{"formula": "Ti4Mo3Pd", "sg": "Pmmm, No. 47", "xc": "DFT-r2SCAN", "states at the Fermi level [per eV per atom]": 1.05}
{"formula": "SbF5", "sg": "C2/c", "xc": "r2SCAN+rVV10", "gap slope with pressure [meV/GPa]": -25.7, "computed gap slope with log volume [eV]": 0.49, "computed least direct gap slope with log volume [eV]": 0.57, "hydrostatic bulk modulus [GPa]": 19.0}
{"formula": "Cs4PrAc3O8", "sg": "R-3m, No. 166", "xc": "DFT-r2SCAN", "distance to the next valence band [eV]": 0.00}
{"formula": "Mg2NiAl3", "sg": "P6_3/mmc, No. 194", "xc": "DFT-r2SCAN", "nearest neighbours (Ni–Al) [Å]": 2.52, "nearest neighbours (Mg–Al) [Å]": 2.95}